Computed values

A surface W atom (bonded to 10 W, and to C and Al of the adsorbate; 0.1 Å above the adsorbate-free surface's top heavy atom) beside intact adsorbed AlMe2(OiPr) on W(110) (clean surface) (coverage 0.88 per nm²) was studied in r2SCAN on r2SCAN+rVV10 geometries (remark: at best metastable, as a reacted form is lower), where its ground-state partial charge on W from Bader analysis equals 0.11 e and its final-state Bader charge of W, including the core-hole charge equals -0.50 e. Within r²SCAN, vacancy-assisted W migration in NiSi2 in Fm-3m (on Ni's site, paired with a vacancy of Ni) is found to have a tungsten Bader net charge in the minimum-energy state of -0.29 e, a W magnetic moment in the lowest-energy configuration of 0 μB, a ΔV_rel (ground state) of 2.9 Å3 and a shortest W–Si interatomic distance in the most stable configuration of 2.43 Å. Within r²SCAN, W_{Rh} in RhSi in Pnma is found to have a partial charge on tungsten from Bader analysis of 0.37 e, a μ(W) of 0.53 μB, a relaxation volume of 3.8 Å3, a minimum W-Si distance of 2.48 Å and a minimum W-Rh distance of 2.82 Å. Within r²SCAN, W migration by the vacancy mechanism in Pd2Si in P-62m (on Pd's site, paired with a vacancy of Pd) is found to have a net Bader charge of the W atom in the transition state of 0.47 e, a transition-state tungsten magnetic moment of 0.21 μB, a relaxation volume ΔV_rel at the transition state of 1.0 Å3, a nearest tungsten-silicon distance at the transition state of 2.43 Å and a nearest tungsten-palladium distance at the transition state of 2.74 Å. W_{i} in Ta5N6 in P6_3/mcm was studied in r²SCAN, where its partial charge on tungsten from Bader analysis equals 1.40 e, its μ(W) equals 0 μB, its relaxation volume equals 7.9 Å3, its minimum W-N distance equals 2.12 Å and its minimum W-Ta distance equals 2.66 Å. an extra W atom in amorphous SiO2 (charge +3, mean over cells' lowest sites) was studied in r²SCAN (remark: a learned potential made the glass), where its atoms-in-molecules (AIM) charge on W equals 2.00 e and its net spin moment equals 3 μB.